Computed values

amorphous InGaZnO₄ (a-InGaZnO₄), O atom (bonded to 2 In, 1 Ga and 1 Zn; 3.30 Å from the defect) at an O vacancy (charge +2; the missing O was bonded to 2 Ga and 1 Zn; nearest metals Ga at 2.3 Å, Zn at 2.4 Å, Ga at 2.4 Å, Ga at 3.1 Å and In at 3.5 Å) | r2SCAN (remark: not checked against measurements; a learned potential made the glass; without the cell's charged background, about 0.2 eV higher per unit of positive charge; with the core hole its sign may differ) | initial-state oxygen 1s core-electron binding energy minus its mean value in the film without defects: 0.22 eV | initial-state contribution to the O 1s binding energy shift, referenced to the same atom with no defect present: 0.20 eV